1. amorphous Y2Si2O7, reaction Y-O + H2O → Y-OH + H-O of one molecule with one Y-O bond, at one 2.32 Å bond picked for a low transition state, with the attacked Y bonded to 8 O, and the leaving O to 1 Si and 2 Y at angles of 100° and 163° to the bond: transition-state theory on r2SCAN+rVV10 (remark: not checked against measurements; a learned potential made the glass; other bonds change too; the attacked bond doesn't fully break; no tunnelling or back reaction) log10(A/s⁻¹) at 25 °C (ZPE term included in A) 14.5, log10(A/s⁻¹) at 400 °C (ZPE term included in A) 13.6, log10(A/s⁻¹) at 900 °C (ZPE term included in A) 13.3
2. zinc-blende GaAs (space group F4̄3m), point defect Va_Ga, charge -2, spin 1/2, about C3v symmetry, nucleus: Ga with 4 As at 2.45 to 2.46 Å, 6.21 Å from the atom with the most spin, mean of 3 alike: PBEsol on HSE06 geometries (remark: sensitive to the k-mesh; the isotropic part lacks core polarization) A_iso(⁶⁹Ga) 6.37 MHz, Ga-69 dipolar hyperfine constant A_dip (A∥ = A_iso + 2A_dip) 2.31 MHz
3. gas-phase dissociative ionization e⁻ + GaMe2(nBu) → GaMe(nBu)⁺ + CH3 + 2 e⁻: PBE0-D3(BJ)//ωB97X-D3(BJ) (remark: not checked against measurements) minimum energy thermochemically required for the reaction at 0 K 8.66 eV
4. reaction RuCp2* + O* → Ru(Cp)* + cyclo[CH(O)CHCHCHCH]* on Ru(10-15): optB88-vdW//rev-vdW-DF2 (remark: the same calculation in rev-vdW-DF2 missed its lab check; only an estimate, as no saddle converged) activation barrier from reactants adsorbed at infinite separation 2.08 eV
5. polar o-phase HfO₂ with Si on 6.25% of cation sites, the dopants occupying neighbouring cation planes one after another, perpendicular to the Pca2_1 c axis, stress-free, Hf30Si2O64 cell: r2SCAN+rVV10 mean Z* of Si 3.98 e, mean Z* of Hf 5.17 e, mean Z* of O -2.55 e
6. β-Si₃N₄(0001) with surface densities of 6.0 nm⁻² for NH₂ and 6.0 nm⁻² for NH, band of the rock of CH3 bonded to C (the 2nd highest in wavenumber of 3 such; 2 modes per cell) at the reacting site after the step N-H* + Hf(NEtMe)4 → N-Hf(NEtMe)3* + HNEtMe, 1.5 nm² cell: rev-vdW-DF2 (remark: not checked against measurements; the product may have lower forms) out-of-plane IR intensity per cell 0.3 km/mol
7. amorphous In-Ga-Zn oxide (In:Ga:Zn = 1:1:4), O atom (bonded to 1 In, 1 Ga and 1 Zn; 3.37 Å from the defect) at an O vacancy (charge +2; the missing O was bonded to 1 Ga and 3 Zn; nearest metals Zn at 1.8 Å, Zn at 2.3 Å, Zn at 2.3 Å, Ga at 2.3 Å and Ga at 3.2 Å): DFT-r2SCAN (remark: not checked against measurements; a learned potential made the glass; includes a lasting rearrangement of the glass; without the cell's charged background, about 0.2 eV higher per unit of positive charge; with the core hole its sign may differ) initial-state oxygen 1s core-electron binding energy minus its mean value in the film without defects -0.40 eV, initial-state O 1s core-level shift (CLS) from the same atom's binding energy in the pristine structure -0.10 eV
8. Pt(111) (clean surface), reaction HfCl4 → HfCl3* + Cl* at a full inhibitor layer of ethanol (bound by EtOH → C2H5O* + ½ H2; 4.2 per nm²), less one molecule per cell,, 1.67 nm² cell: rev-vdW-DF2//r2SCAN+rVV10 (remark: not checked against measurements; a lower path may exist; from a constrained structure, not a true saddle; the inhibitors move aside, over an unknown barrier) ETS − E(separated reactants) -0.72 eV, activation barrier relative to the adsorbed state 0.72 eV, change in transition-state energy due to the inhibitor (inhibited − uninhibited, most favorable site on each) 0.49 eV
9. wurtzite AlN with La on 8.33% of the cation sites, with the dopants filling adjacent basal planes in turn, stress-free, Al44La4N48 cell, uniform polarization reversal through the layered hexagonal structure: DFT-PBEsol (remark: not checked against measurements) polarization reversal barrier 257.7 meV per formula unit, energy of the switched state relative to the initial state, with the dopant sites unchanged 0.0 meV per formula unit, ½ΔP on switching, c-axis component 126.3 μC cm⁻²
10. RuF⁻ + NH₂ channel of dissociative attachment to RuF(NH₂) in the gas phase: B2GP-PLYP-D3(BJ)//ωB97X-D3(BJ) (remark: not checked against measurements) minimum energy thermochemically required for the reaction at 0 K 2.04 eV
11. a-Si₂N₂O with NH₂, OH and NH surface densities of 1.7, 3.4 and 3.4 nm⁻², band of the bend of NH bonded to two Si (mixed with the antisymmetric Si-N stretch of NH bonded to two Si; 4 modes per cell), 1.2 nm² cell: r2SCAN+rVV10 (remark: such values missed their lab check in r2SCAN+rVV10; one small patch, and a learned potential made the glass) ω_harm (intensity-weighted mean) 1155 cm^-1, harmonic wavenumber with deuterium substituted for hydrogen 1023 cm^-1
12. the reaction W(CO)5* → W(CO)4* + CO* on W(110): optB88-vdW//rev-vdW-DF2 (remark: the same calculation in rev-vdW-DF2 missed its lab check) forward activation barrier from the adsorbed reactant 0.17 eV
13. orthorhombic Pca2_1 HfO₂ doped with Sn on 3.12% of the cation sites, with uncompensated vacancies on 3.12% of the O sites, stress-free, one quasi-random Hf31SnO62 cell, uniform polarization reversal through the tetragonal structure: DFT (LDA) (remark: not checked against measurements) polarization reversal barrier 48.3 meV per formula unit, energy of the switched state relative to the initial state, with the dopant sites unchanged 0.2 meV per formula unit, ½ΔP on switching, c-axis component 52.8 μC cm⁻²
14. adsorbate-free Mo(110) surface, ordered monolayer of the phosphonic acid C6H7O3P (R-PO(OH)2 → RPO3H* + ½ H2, R = phenyl): optB88-vdW on rev-vdW-DF2 geometries (remark: not checked against measurements; a small difference, which magnifies errors) differential reaction energy per molecule from 3.58 to 4.09 molecules/nm² (negative = favorable) -3.6 eV, differential reaction energy per molecule from 4.09 to 4.77 molecules/nm² (negative = favorable) -4.5 eV
15. reaction GaH₂Br(g) + e⁻ → GaH₂⁻(g) + Br(g): ωB97M-V//ωB97X-D3(BJ) (remark: not checked against measurements) minimum energy thermochemically required for the reaction at 0 K 2.71 eV
16. gas-phase reaction TaCl4(OSiH3) → TaCl3(OSiH3) + Cl: a collision-limit estimate on ωB97M(2)//PBE0-D3(BJ) (remark: not checked against measurements) log10 of the upper limit to the high-pressure-limit rate constant (s⁻¹) at 200 °C -24.0, log10 of the upper limit to the high-pressure-limit rate constant (s⁻¹) at 300 °C -16.8, log10 of the upper limit to the high-pressure-limit rate constant (s⁻¹) at 400 °C -11.7